NaAg3O4 (space group C2/m)
functional: r²SCAN
net magnetization: 0.00 μB per atom

BaHgSnS4 (space group Ama2)
functional: r²SCAN
net magnetization: 0.00 μB per atom

orthorhombic Mg3PN (space group Imma)
functional: r2SCAN+rVV10
net magnetization: 0.00 μB per atom

LiCuMnSe2 (space group P2/m)
functional: r²SCAN
net magnetization: 0.00 μB per atom

tetragonal Ra3TeF4 (space group P4/mmm)
functional: r2SCANh
net magnetization: 0.00 μB per atom

triclinic RuFeO3F2 (space group P-1)
functional: r²SCAN
net magnetization: 0.29 μB per atom

triclinic Bi4O5Se (space group P-1)
functional: r2SCAN+rVV10
net magnetization: 0.00 μB per atom

trigonal BeMgTeS (space group P3m1)
functional: HSE
net magnetization: 0.00 μB per atom

monoclinic ULuSr2O6 (space group P2_1/c)
functional: r2SCAN+U
remark: the magnetic order is undecided
net magnetization: 0.10 μB per atom

Cs2AgBi (space group Cmme)
functional: r2SCAN+rVV10
net magnetization: 0.00 μB per atom

trigonal UTh2O6 (space group P-3m1)
functional: r2SCAN+U
remark: the magnetic order is undecided
net magnetization: 0.22 μB per atom

tetragonal AlCuSiTe4 (space group I-4)
functional: r2SCAN+rVV10
net magnetization: 0.00 μB per atom

tetragonal ZrGeAs (space group P4/nmm)
functional: GGA-PBE
net magnetization: 0.00 μB per atom

monoclinic CoCs3S3 (space group C2/c)
functional: r²SCAN
net magnetization: 0.00 μB per atom

tetragonal TcNiAc2O6 (space group P4/mbm)
functional: r2SCAN+U
net magnetization: 0.00 μB per atom

trigonal Zr15O2 (space group P-31m)
functional: r²SCAN
net magnetization: 0.00 μB per atom

hexagonal Ni9Co3Na2Ge4As3 (space group P-6)
functional: GGA-PBEsol
net magnetization: 0.00 μB per atom

orthorhombic AlCuCa2Si2 (space group Pmmn)
functional: GGA-PBE
net magnetization: 0.00 μB per atom

hexagonal FeBaBO4 (space group P6_3)
functional: r2SCAN+U+rVV10
net magnetization: 0.00 μB per atom

orthorhombic Pd4RhCsAs3 (space group Cmcm)
functional: r²SCAN
net magnetization: 0.00 μB per atom

monoclinic CoNiNa2O4 (space group P2/c)
functional: r²SCAN
net magnetization: 0.00 μB per atom

orthorhombic lanthanum orthoborate
functional: GGA-PBE
net magnetization: 0.00 μB per atom

Y4MgH6 (space group I4/mmm)
functional: r²SCAN
net magnetization: 0.00 μB per atom

monoclinic MnCu3O5 (space group C2/m)
functional: r²SCAN
net magnetization: 0.44 μB per atom

trigonal Ni2BiNaO6 (space group P312)
functional: r2SCAN+U
net magnetization: 0.00 μB per atom

trigonal KVF6 (potassium hexafluorovanadate(V)) (space group P-31c)
functional: r²SCAN
net magnetization: 0.00 μB per atom

triclinic V3GdTe6 (space group P-1)
functional: r2SCAN+rVV10
net magnetization: 1.31 μB per atom

monoclinic Fe2Mn3Li2O10 (space group Cm)
functional: r2SCAN+U
net magnetization: 0.18 μB per atom

Tl2SiS3 (space group C2/m)
functional: r2SCANh
net magnetization: 0.00 μB per atom

orthorhombic VF4 (vanadium(IV) fluoride) (space group Cmce)
functional: r2SCAN+U+rVV10
net magnetization: 0.00 μB per atom

CsSbF6 (space group R3m)
functional: GGA-PBE
net magnetization: 0.00 μB per atom

KNa(BF4)2 (space group R32)
functional: HSE
net magnetization: 0.00 μB per atom